Computed values

| formula | case | method | result |
|---|---|---|---|
| second intermediate in the aqueous cleavage of the Si-Si bond of SiH3-SiH3 (a cluster model of silicon) by OH⁻ | 1 further explicit water, etchant at 1 mol/L, associative path; at this point: with the bond broken and a new group on the center | ωB97M-V/SMD//B3LYP-D4 | central Si atomic charge (IAO) 1.01 e; intrinsic atomic orbital (IAO) charge of the departing silicon -0.26 e; WBI of the newly formed Si–O bond 0.76 |
| the third transition state in the aqueous cleavage of the Si-Si bond of Si(OH)3-Si(OH)3 (a cluster model of silicon) by HF | 3 further explicit waters, etchant at 1 mol/L, associative path; at this point: 2 H transfers | ωB97M-V/SMD//B3LYP-D4 | central Si atomic charge (IAO) 2.00 e; intrinsic atomic orbital (IAO) charge of the departing silicon 1.13 e |
| fifth transition state in the aqueous cleavage of the Si-N bond of SiF3-NHCH3 (a cluster model of SiCN) by H3PO4 | 3 further explicit waters, etchant at 1 mol/L, associative path; at this point: Si-N breaks | ωB97M-V/SMD//B3LYP-D4 | central Si atomic charge (IAO) 2.02 e; intrinsic atomic orbital (IAO) charge of the departing nitrogen -0.70 e |